formula  symmetry  case  functional  remark  result
tetragonal ZnPd9Cr2  P4/mmm  -  GGA-PBEsol  not the ground state  density of electronic states g(E) within roughly 0.4 eV on either side of the Fermi level 1.160 states/eV per atom; spin polarisation in the vicinity of the Fermi level 39.12 %; largest atomic spin magnetic moment 2.704 Bohr magnetons
MoCS  Cmc21  -  BLYP  -  density of electronic states g(E) within roughly 0.4 eV on either side of the Fermi level 0.226 states/eV per atom
trigonal CoLa6Te2  P31m  substitutional Sr on the La site (13-fold site), on 1 of 18 sublattice sites  HSE  -  density of electronic states g(E) within roughly 0.4 eV on either side of the Fermi level 0.813 states/eV per atom
Ta3Ni  Pm-3n  -  WC  -  density of electronic states g(E) within roughly 0.4 eV on either side of the Fermi level 1.025 states/eV per atom
hexagonal In3Ti2Hf3  P63/mcm  -  HSE12s  -  density of electronic states g(E) within roughly 0.4 eV on either side of the Fermi level 0.771 states/eV per atom
TiMoAuAl  Pmmm  Nb substituting for Ti, 1 in 8  GGA-PBEsol  -  density of electronic states g(E) within roughly 0.4 eV on either side of the Fermi level 0.614 states/eV per atom
tetragonal Al2NbTi  P4/mmm  neutral Nb vacancy, cell size N_atoms = 32  MS0  -  density of electronic states g(E) within roughly 0.4 eV on either side of the Fermi level 0.594 states/eV per atom
tetragonal Ga4AgIr3La2  P-4m2  -  r2SCAN+SOC  -  density of electronic states g(E) within roughly 0.4 eV on either side of the Fermi level 0.653 states/eV per atom
tetragonal MoTaN  P4/nmm  substitutional Li on the Mo site, on 1 of 8 sublattice sites  r²SCAN  -  density of electronic states g(E) within roughly 0.4 eV on either side of the Fermi level 0.332 states/eV per atom
orthorhombic PtMg2Ca  Pnma  -  r2SCAN+SOC  -  density of electronic states g(E) within roughly 0.4 eV on either side of the Fermi level 0.455 states/eV per atom
trigonal Al3BN2P2  P3m1  neutral N vacancy (next to 1 B), cell size N_atoms = 32  r²SCAN  -  density of electronic states g(E) within roughly 0.4 eV on either side of the Fermi level 0.132 states/eV per atom
Cd3SnS4  P4/mmm  neutral Cd vacancy (site 2 of 2), 32-atom cell  r²SCAN  -  density of electronic states g(E) within roughly 0.4 eV on either side of the Fermi level 0.162 states/eV per atom
tetragonal CuRh4Hf5  P4/mmm  neutral Cu vacancy, cell size N_atoms = 40  GGA-PBEsol  -  density of electronic states g(E) within roughly 0.4 eV on either side of the Fermi level 0.825 states/eV per atom
NbPd5Al  P4/mmm  neutral Al vacancy, 28-atom cell  r²SCAN  -  density of electronic states g(E) within roughly 0.4 eV on either side of the Fermi level 0.238 states/eV per atom
orthorhombic Ta4SiC2  Cmcm  -  GGA-PBEsol  -  density of electronic states g(E) within roughly 0.4 eV on either side of the Fermi level 0.364 states/eV per atom
tetragonal Cu2LaGeSi  I4mm  substitutional Bi on the Si site, on 1 of 5 sublattice sites  GGA-PBEsol  -  density of electronic states g(E) within roughly 0.4 eV on either side of the Fermi level 0.257 states/eV per atom
orthorhombic W14TaTi  Cmmm  neutral He interstitial, cell size N_atoms = 32  GGA-PBEsol  doubtful: the cell isn't fully relaxed  density of electronic states g(E) within roughly 0.4 eV on either side of the Fermi level 0.414 states/eV per atom
monoclinic VW3S7Se  Pm  -  rSCAN  -  density of electronic states g(E) within roughly 0.4 eV on either side of the Fermi level 0.277 states/eV per atom
trigonal Sn3Mg6Ba2  P31m  substitutional Cd on the Mg site (7-fold site), on 1 of 18 sublattice sites  r²SCAN  -  density of electronic states g(E) within roughly 0.4 eV on either side of the Fermi level 0.329 states/eV per atom
cubic InAgCa2  Fm-3m  -  GGA-PBEsol  -  density of electronic states g(E) within roughly 0.4 eV on either side of the Fermi level 0.634 states/eV per atom
orthorhombic Al4Au3MgSr2  C222  substitutional Tl on the Al site (site 1 of 3), on 1 of 12 sublattice sites  HSE  -  density of electronic states g(E) within roughly 0.4 eV on either side of the Fermi level 0.411 states/eV per atom
orthorhombic Al3Pd2Ba  Cmcm  substitutional Au on the Pd site, on 1 of 8 sublattice sites  LAK  -  density of electronic states g(E) within roughly 0.4 eV on either side of the Fermi level 0.393 states/eV per atom
double perovskite MnCoY2O6  -  -  GGA-PBEsol  -  density of electronic states g(E) within roughly 0.4 eV on either side of the Fermi level 0.428 states/eV per atom; spin polarisation in the vicinity of the Fermi level -65.23 %; largest atomic spin magnetic moment 2.592 Bohr magnetons
cubic PdBaSi  P213  -  r²SCAN  -  density of electronic states g(E) within roughly 0.4 eV on either side of the Fermi level 0.312 states/eV per atom
Ba2IrO4  I4/mmm  C substituting for O (next to 1 Ir), 1 in 20  HSE  -  density of electronic states g(E) within roughly 0.4 eV on either side of the Fermi level 0.282 states/eV per atom
orthorhombic NiRuGe4  Fmmm  -  GAM  -  density of electronic states g(E) within roughly 0.4 eV on either side of the Fermi level 0.420 states/eV per atom
Ta2AgCuAl2  Pm  -  HSE  doubtful: the average over energy may be far from the value at the Fermi level itself, and can even change the other way  density of electronic states g(E) within roughly 0.4 eV on either side of the Fermi level 0.408 states/eV per atom
orthorhombic PtYSi  Pnma  substitutional Lu on the Y site, on 1 of 8 sublattice sites  r²SCAN  -  density of electronic states g(E) within roughly 0.4 eV on either side of the Fermi level 0.364 states/eV per atom
triclinic Bi3Zn2Ca2  P-1  neutral Bi vacancy (next to 3 Ca and 4 Zn), cell size N_atoms = 28  r²SCAN  -  density of electronic states g(E) within roughly 0.4 eV on either side of the Fermi level 0.248 states/eV per atom
monoclinic Pt3SrP  C2/m  substitutional Ba on the Sr site, on 1 of 6 sublattice sites  r²SCAN  doubtful: the cells may differ in a second way, such as a distortion that only some of them made, so their differences needn't come from the stated change  density of electronic states g(E) within roughly 0.4 eV on either side of the Fermi level 0.326 states/eV per atom
La2Au3AgAl4  P-4m2  neutral Au vacancy (5-fold site), 30-atom cell  r²SCAN  -  density of electronic states g(E) within roughly 0.4 eV on either side of the Fermi level 0.538 states/eV per atom
hexagonal CoMnGe  P63/mmc  substitutional Ni on the Ge site, on 1 of 12 sublattice sites  rVV10  -  density of electronic states g(E) within roughly 0.4 eV on either side of the Fermi level 0.878 states/eV per atom; spin polarisation in the vicinity of the Fermi level 0.61 %; total magnetic moment per cell 33.16 Bohr magnetons; largest atomic spin magnetic moment 2.443 Bohr magnetons